| Crystal | Symmetry | System | Theory | Remark | Result |
|---|---|---|---|---|---|
| AlN (wurtzite), Mg content 4.17% and Ge content 4.17% of cation sites | - | zero stress, single Al44Mg2Ge2N48 SQS, homogeneous polarization switching via the nonpolar h-BN-like phase | LDA | the same calculation in r2SCAN+rVV10 missed its lab check; real films switch at far lower fields | intrinsic coercive field from the path's steepest slope (forward) 28.8 MV/cm; intrinsic coercive field from the path's steepest slope (backward) 28.8 MV/cm |
| Hf-site Nb near the a-HfO2/a-SiO2 interface | - | 0.2 Å into the amorphous HfO2 from interface 2, at a site bonded to 7 O, Fermi level at the VBM of amorphous HfO2, against bcc Nb and hcp Hf | HSE | one site in one model; includes a wider rearrangement of the stack; not converged with the cell's size; a hybrid's energy for a metal is a doubtful reference; not checked against measurements | formation energy (charge -3) 16.11 eV; formation energy (charge -4) 21.59 eV |
| otherwise hydrogen-covered silicon (110) face | - | band of the umbrella of CH3 bonded to Si (one mode per cell) at the reacting site after the step Ga(CH3)3(g) → Ga(CH3)2* + CH3* (at two bonded surface atoms (bare Si and bare Si)), 1.3 nm² supercell | r²SCAN+rVV10 | not checked against measurements; the product may have lower forms | infrared intensity (per cell, field normal to the surface) 4.9 km/mol |
| 4H-SiC | P63mc | Al on Si's site next to Be on Si's site, 4H polytype, charge 0, spin 1/2, on the hexagonal site of Si and the quasi-cubic site of Si, about Cs symmetry, nucleus: C with 1 Be at 1.74 Å, 2 Si at 1.85 Å and 1 Al at 2.08 Å, 3.05 Å from the atom with the most spin | HSE | the ground state is unsure; may be spin-contaminated | net spin on the atom (in its Voronoi cell) -0.206 electrons; net s spin on the atom (in its PAW sphere) -0.004 electrons; net p spin on the atom (in its PAW sphere) -0.109 electrons |
| sigma-5 (210)[001] symmetric tilt grain boundary in fcc Ir with Ge impurity | - | solute on the Ir site 0.8 Å away from the interface plane, boundary area of 0.83 nm² per solute atom | r²SCAN | this method missed its lab check; the solute relaxes over 1 Å off that site | segregation energy from a substitutional site in bulk Ir (negative if bound) -0.51 eV |
| am-Ga2O3 | - | O atom (neighbours Ga at 1.81 Å (which has 4 O), Ga at 1.87 Å (5 O), Ga at 2.01 Å (5 O); 2.74 Å from the defect) at an O vacancy with one H 2.1 Å away (charge 0; as H on metal; the missing O was bonded to 2 Ga; the metals nearest to the vacant site are Ga at 1.2 Å, Ga at 2.2 Å, Ga at 3.2 Å, Ga at 3.5 Å and Ga at 3.5 Å) | HSE06 on r²SCAN geometries | not checked against measurements; a learned potential made the glass; this form is never the stable one in HSE06 | isotropic ¹⁷O hyperfine coupling -30.2 MHz; principal ¹⁷O hyperfine value (smallest in size) -24.5 MHz; principal ¹⁷O hyperfine value (middle in size) -25.0 MHz; principal ¹⁷O hyperfine value (largest in size) -41.1 MHz |
| Si2N2O | Cmc21 | scandium replacing silicon, charge +1, spin 1, about C1 symmetry, nucleus: Sc with 1 O at 1.85 Å and 4 N at 1.97 to 2.87 Å, part of the defect, 2.17 Å from the atom with the most spin | DD-PBE0 on HSE06 geometries | - | net spin on the atom (in its Voronoi cell) -0.008 electrons |
| pristine platinum (111) substrate | - | O atom (in C5O5W; bonded to C; O-C 1.16 Å; one of 4 alike) of the adsorbed product of the step W(CO)6 → W(CO)5* + CO*, surface coverage 0.94 nm⁻² | r²SCAN+rVV10 | the program warned about the relaxation's electronic state; the product may have lower forms | height above the adsorbate-free surface's top heavy atom 3.1 Å |